{"formula": "surface step SiH3Cl* → SiH2Cl* + H* on the Ni termination of δ-Ni2Si(100) (cell axes b < a < c) covered beforehand with 2.9 PF3 per nm²", "case": "A = 1.05 nm²", "xc": "r2SCAN+rVV10//rev-vdW-DF2", "remark": "the same calculation in rev-vdW-DF2 missed its lab check on clean surfaces' barriers; the layer rearranges into a higher form than its reference, and a lower one may exist", "reverse activation barrier from the separately adsorbed products [eV]": 0.49}